DFT results

PBE+SOC predicts that KRbAu2 (space group Fm-3m) has a theoretical E_g of 0.17 eV.
HSE06@PBE gives MgCdSn2O4 (space group Pm) (at 4 GPa) a theoretical E_g of 1.01 eV.
LDA (VWN) predicts that Ca2ZrTiO6 (space group P4/mmm) has a theoretical E_g of 1.53 eV.
LDA gives TaNb3Co8 (space group P-4m2) (-1% (001) biaxial strain) a theoretical E_g of 0.00 eV.
PBE predicts that InB4AsSb4 (space group R3m) has a theoretical E_g of 0.00 eV.
PBEsol gives Al6P5As (space group P3m1) (-1% (0001) biaxial strain) a theoretical E_g of 1.04 eV.
PBE gives Na6S5O (space group P31m) (-1.5% biaxial strain in (0001), no Poisson relaxation) a theoretical E_g of 0.91 eV.
LDA predicts that LiICl2 (space group R-3m) has a theoretical E_g of 1.36 eV.